Computed values

Calculations on an In atom (bonded to 5 O at 1.99 to 2.39 Å; 4.2 Å from the defect's centre; 1.2 Å into the amorphous InGaZnO4 from the interface) at N on O's site with added H (charge +6; 0.2 Å into the amorphous InGaZnO4 from the interface) in a stack of amorphous SiO₂ on an amorphous InGaZnO₄ substrate (structural model 2) with hybrid DFT (HSE06) (remark: one small model of the interface; includes a wider rearrangement of the stack; an unsure alignment) yield a q_In (IAO, ground state) of 1.26 e.